Computed values

| crystal | system | method | remark | result |
|---|---|---|---|---|
| the reaction Zr(CH3O)(MeCp)2(CH2)* → Zr(CH3O)(MeCp)2* + CH2* on Al-terminated D023-ZrAl3(110) | - | harmonic transition-state theory on rev-vdW-DF2 | this method missed its lab check on barriers; no saddle, and the path may rise further | log10 of the rate constant of the forward reaction in s⁻¹ at 200 °C 1.6; log10 of the rate constant of the forward reaction in s⁻¹ at 300 °C 3.6; log10 of the rate constant of the forward reaction in s⁻¹ at 400 °C 5.1; log10 of the site-normalized backward rate constant in s⁻¹ at unit coverages, 300 °C 0.7 |
| IrCl3(ads) → IrCl2(ads) + Cl(ads) on Ir(111) at a CH3 precoverage of 7.8 nm⁻² | surface cell area 1.03 nm² | harmonic transition-state theory on optB88-vdW//rev-vdW-DF2 | the same calculation in rev-vdW-DF2 missed its lab check on clean surfaces' barriers; may be too fast, as any rise to the separated fragments isn't counted | log10 of the rate constant of the forward reaction in s⁻¹ at 200 °C 7.9; log10 of the rate constant of the forward reaction in s⁻¹ at 300 °C 8.8; log10 of the rate constant of the forward reaction in s⁻¹ at 400 °C 9.5; log10 of the unblocked reaction probability per gas-surface encounter at 300 °C (no blocking by the layer) 0.0 |
| elementary step CH3C(CH2)NH2* → CH3C(CH)NH2* + H* at the Co/Si-terminated (110) surface of CoSi2 | - | harmonic transition-state theory on optB88-vdW//rev-vdW-DF2 | the same calculation in rev-vdW-DF2 missed its lab check on barriers | log10 of the rate constant of the forward reaction in s⁻¹ at 200 °C 1.2; log10 of the rate constant of the forward reaction in s⁻¹ at 300 °C 3.2; log10 of the rate constant of the forward reaction in s⁻¹ at 400 °C 4.7; log10 of the site-normalized backward rate constant in s⁻¹ at unit coverages, 300 °C 5.1; log10 of the reactive sticking probability at 300 °C -1.0 |
| decomposition of surface-bound Al(CH2CHCH2)I to surface-bound AlI and CH2CHCH2 on aluminum-terminated NiAl(100) | - | harmonic transition-state theory on rev-vdW-DF2 | this method missed its lab check on barriers; the saddle has no imaginary mode on a rigid slab; the barrier may be too low, as DFT didn't follow the whole path | log10 of the rate constant of the forward reaction in s⁻¹ at 200 °C 10.9; log10 of the rate constant of the forward reaction in s⁻¹ at 300 °C 11.2; log10 of the rate constant of the forward reaction in s⁻¹ at 400 °C 11.4; log10 of the site-normalized backward rate constant in s⁻¹ at unit coverages, 300 °C 5.2 |
| the reaction Al(CH2CHCH2)I2* → AlI2* + CH2CHCH2* on Al-terminated Ni2Al3(10-11) | - | harmonic transition-state theory on r2SCAN+rVV10//rev-vdW-DF2 | the same calculation in rev-vdW-DF2 missed its lab check on barriers; the barrier may be too low, as DFT didn't follow the whole path | log10 of the rate constant of the forward reaction in s⁻¹ at 200 °C 4.6; log10 of the rate constant of the forward reaction in s⁻¹ at 300 °C 6.0; log10 of the rate constant of the forward reaction in s⁻¹ at 400 °C 6.9; log10 of the site-normalized backward rate constant in s⁻¹ at unit coverages, 300 °C 6.1; log10 of the reactive sticking probability at 300 °C 0.0 |
| the reaction CH2NH* → CH2* + NH* on Si/Ti-terminated Ti5Si3(0001) | - | harmonic transition-state theory on rev-vdW-DF2 | this method missed its lab check on barriers; the program warned about an electronic state | log10 of the rate constant of the forward reaction in s⁻¹ at 200 °C 5.8; log10 of the rate constant of the forward reaction in s⁻¹ at 300 °C 7.2; log10 of the rate constant of the forward reaction in s⁻¹ at 400 °C 8.1; log10 of the site-normalized backward rate constant in s⁻¹ at unit coverages, 300 °C -9.5; log10 of the reactive sticking probability at 300 °C 0.0 |
| N(CH3)3 release from AlH3(N(CH3)3)* on Ru(0001) precovered with 9.8 O per nm², leaving AlH3* and N(CH3)3* | surface cell area 1.02 nm² | harmonic transition-state theory on RPBE//rev-vdW-DF2 | it may split as it lands; the barrier may be too high, as the path starts above the reactants' lowest state; may be too fast, as any rise to the separated fragments isn't counted | log10 of the rate constant of the forward reaction in s⁻¹ at 200 °C -3.7; log10 of the rate constant of the forward reaction in s⁻¹ at 300 °C -0.7; log10 of the rate constant of the forward reaction in s⁻¹ at 400 °C 1.4 |
| the reaction Mo((CH3)3CN)Cl2* → Mo((CH3)3CN)Cl* + Cl* on Mo(110) | - | harmonic transition-state theory on optB88-vdW//rev-vdW-DF2 | the same calculation in rev-vdW-DF2 missed its lab check on barriers; a bond is so stretched that an adsorbate may be little more than its pieces; no saddle, as the path falls straight to the products | log10 of the rate constant of the forward reaction in s⁻¹ at 200 °C 13.0; log10 of the rate constant of the forward reaction in s⁻¹ at 300 °C 13.1; log10 of the rate constant of the forward reaction in s⁻¹ at 400 °C 13.1 |